Computed values

The band of the C-C stretch of CH3 bonded to C (mixed with the rock of CH3 bonded to C; one mode per cell) at the reacting site before the step O-H* + O-Ru(EtCp)* → (O)2Ru* + EtCpH (earlier: Ru(EtCp)(dmpd) binds at O-H and loses dmpd as Hdmpd; dmpd = 2,4-dimethylpentadienyl) on amorphous SiO2 with 4.1 OH per nm² (1.5 nm² cell) was studied in rev-vdW-DF2 (remark: such values missed their lab check in r2SCAN+rVV10; one small patch, and a learned potential made the glass), where its ω_harm equals 964 cm⁻¹.